DFT results

compound & system & method & remark & result \\
\hline
a-GeSe & reaction Ge-Se + HF → Ge-F + H-Se of one molecule with one Ge-Se bond, at one 2.4 Å bond picked for a low product, with the attacked Ge bonded to 4 Se, and the leaving Se to 2 Ge at an angle of 94° to the bond, at the transition state & r2SCAN+rVV10 & a learned potential made the glass; other bonds change too & imaginary frequency (rest of the glass fixed) 386 cm^-1; leaving-group distance d(Ge–Se_lg) at the attacked Ge 2.48 Å; interatomic distance from the attacked Ge center to the F of the reacting molecule 2.81 Å; distance between the attacking molecule's fluorine and the transferring hydrogen 1.45 Å; leaving Se–transferred H separation 1.58 Å \\
a-Zn2SiO4 & reaction Si-O + CH3OH → Si-OCH3 + H-O of one molecule with one Si-O bond, at one 1.65 Å bond picked as typical, with the attacked Si bonded to 4 O, and the leaving O to 1 Si and 2 Zn at angles of 90° and 161° to the bond, at the transition state & r2SCAN+rVV10 & a learned potential made the glass; other bonds change too; the attacked bond doesn't fully break & imaginary frequency (rest of the glass fixed) 314 cm^-1; leaving-group distance d(Si–O_lg) at the attacked Si 1.70 Å; interatomic distance from the attacked Si center to the O of the reacting molecule 2.28 Å; distance between the attacking molecule's oxygen and the transferring hydrogen 1.29 Å; leaving O–transferred H separation 1.12 Å \\